Calculated properties

Task: estimate the SCAN result for GaSc2InN4 (P1) (remark: doubtful: it includes the strain energy of another functional's geometry).
Answer: energy of mixing ΔE_mix (reference states: GaIn3N4 and GaSc3N4, both in space group Cm) 42.44 meV/atom

Q: What does PET-MAD-S 1.6+D3(BJ) (machine-learned potential) give for Ga2Sc5InN8 (P1) (remark: doubtful: the cell and its end members may not have kept one structure)?
A: The energy of mixing ΔE_mix (reference states: GaIn3N4 and GaSc3N4, both in space group Cm) is 30.14 meV/atom.